Simulation summary

We ran HSE12s on a (11-20) slab of ZrHfCSb (P-3m1) (6.8 Å thick film) and found that its workfunction is 3.80 eV.